Simulation summary

manganese bismuth telluride MnBi<sub>2</sub>Te<sub>4</sub>, sheet, parallel-stacked bilayer, Te on top of Bi by vdW-DF-cx -> conduction band minimum below the vacuum level 3.94 eV
BiSbSe<sub>2</sub>Te, sheet, bilayer, one layer rotated by 180°, Se directly above Te by PBE+D3(BJ) -> ionisation energy 5.29 eV
BiGeSbSe<sub>4</sub>, sheet, two monolayers stacked with a 180° twist, selenium above deeper-lying selenium by DFT (LDA) -> density of states within about 0.2 eV of the Fermi energy 0.117 states/eV per atom
PtSSe, sheet, bilayer, 180° twist, Se on top of Se by rSCAN (remark: doubtful) -> conduction band minimum below the vacuum level 5.37 eV
Bi<sub>2</sub>Se<sub>2</sub>Te, sheet, bilayer, 180° twist, Se on top of Se by vdW-DF-cx -> calculated minimum direct band gap 1.114 eV
intermetallic LuAuSn (space group P6<sub>3</sub>mc, #186) by rev-vdW-DF2 -> density of states within about 0.4 eV of the Fermi energy 0.176 states/eV per atom
wurtzite SeZn by DFT (LDA) -> ΔE<sub>f</sub> -0.65 eV atom⁻¹; vs measured: SeZn (F-43m): formation enthalpy = -163 kJ/mol
hafnium tin sulfide HfSn<sub>3</sub>S<sub>8</sub> (space group Cm, #8) by optB88-vdW -> ΔE<sub>f</sub> -0.79 eV atom⁻¹
BaSrZr2O6 (space group P4/mmm), 1 + 1 superlattice by DFT-PBE -> V/N 14.8 Å3/atom
tungsten selenide WSe<sub>2</sub>, sheet, bilayer, 180° twist, Se on top of Se by r2SCAN+rVV10 -> calculated minimum direct band gap 1.808 eV
HfNbNiSi<sub>4</sub>Zr (space group P1, #1), superlattice with a 2 + 2 repeat by DFT-PBE -> ΔE<sub>f</sub> -0.56 eV atom⁻¹
GeSb2Te4, sheet by DFT-PBE (remark: doubtful) -> conduction band minimum below the vacuum level 3.90 eV